Computed values

We ran r2SCAN meta-GGA on Ca$_5$Pd$_2$Sb (calcium palladium antimonide) (space group No. 140) and found that its density ρ is 3.98 g/cc, its formation energy with respect to competing phases is 24 meV atom⁻¹, its crystal binding energy relative to isolated atoms is 3.41 eV/atom and its density of states at the Fermi level is 0.46 per eV per atom.
When SrRuP (space group P4/nmm) is calculated with r2SCAN+rVV10, the density ρ is 5.06 g/cc, the formation energy with respect to competing phases is 25 meV atom⁻¹, the crystal binding energy relative to isolated atoms is 5.00 eV/atom and the density of states at the Fermi level is 0.57 per eV per atom.
When Y2Si2O7 (C2/m) is measured, the density is 4.02 g/cm³ (β, theoretical (X-ray) density). When β-Y2Si2O7 (space group C2/m) is calculated with r2SCAN meta-GGA, the density ρ is 4.01 g/cc, the formation energy with respect to competing phases is -23 meV atom⁻¹ and the crystal binding energy relative to isolated atoms is 6.91 eV/atom.
When Pt5Si2 (space group I4/mmm) is calculated with r2SCAN meta-GGA, the density ρ is 15.87 g/cc, the crystal binding energy relative to isolated atoms is 6.06 eV/atom and the density of states at the Fermi level is 0.30 per eV per atom.
We ran r2SCAN meta-GGA on Bi$_2$MnO$_6$ (bismuth manganese oxide) (space group No. 149) and found that its density ρ is 7.92 g/cc, its formation energy with respect to competing phases is 51 meV atom⁻¹ and its crystal binding energy relative to isolated atoms is 4.14 eV/atom.
We ran r2SCAN+rVV10 on W$_2$SeS$_3$ (space group No. 164) and found that its density ρ is 8.02 g/cc, its formation energy with respect to competing phases is 9 meV atom⁻¹ and its crystal binding energy relative to isolated atoms is 5.62 eV/atom.
When PdBi2 (froodite, C2/m) is measured, the density is 11.5 g/cm³ (synthetic, measured). When intermetallic PdBi$_2$ (space group No. 164) is calculated with r2SCAN meta-GGA, the density ρ is 10.53 g/cc, the formation energy with respect to competing phases is 71 meV atom⁻¹, the crystal binding energy relative to isolated atoms is 3.03 eV/atom and the density of states at the Fermi level is 0.53 per eV per atom.
We ran r2SCAN meta-GGA on AlSi$_5$As$_8$ (space group No. 111) and found that its density ρ is 4.15 g/cc, its formation energy with respect to competing phases is 114 meV atom⁻¹, its crystal binding energy relative to isolated atoms is 3.64 eV/atom and its density of states at the Fermi level is 0.28 per eV per atom.
We ran r2SCAN meta-GGA on HfHg2B (space group P-3m1) and found that its density ρ is 14.01 g/cc, its crystal binding energy relative to isolated atoms is 3.77 eV/atom and its density of states at the Fermi level is 0.39 per eV per atom.
When Mo3P (I-42m) is measured, the density is 9.07 g/cm³ (tetragonal). We ran DFT (PBE) on trimolybdenum phosphide (space group No. 121) and found that its density ρ is 9.05 g/cc, its formation energy with respect to competing phases is -21 meV atom⁻¹, its crystal binding energy relative to isolated atoms is 5.97 eV/atom and its density of states at the Fermi level is 0.74 per eV per atom.
When CuZrTe$_2$ (copper zirconium telluride) (space group No. 156) is calculated with r2SCAN+rVV10, the density ρ is 6.72 g/cc, the formation energy with respect to competing phases is 217 meV atom⁻¹, the crystal binding energy relative to isolated atoms is 4.36 eV/atom and the density of states at the Fermi level is 0.43 per eV per atom.
We ran r2SCAN+rVV10 on Pb2Pt5TiCs (space group P4/mmm) and found that its density ρ is 12.87 g/cc, its formation energy with respect to competing phases is -49 meV atom⁻¹, its crystal binding energy relative to isolated atoms is 5.36 eV/atom and its density of states at the Fermi level is 0.38 per eV per atom.